{"formula": "amorphous oxide of Ga and Zn in the atomic ratio 5:1", "case": "O atom (neighbours Ga at 1.88 Å (which has 5 O), Zn at 1.91 Å (4 O), Ga at 2.01 Å (5 O)), pristine, quenched model 3, 1 eV broadening, energies calibrated against the measured ZnO peak", "xc": "r2SCAN with a full core hole", "remark": "not checked against measurements; a learned potential made the glass", "oxygen K-edge photoabsorption cross section at peak 1 of 2 [Mb]": 0.92, "maximum cross-section σ_max of O K-edge absorption peak 2 of 2 [Mb]": 0.98}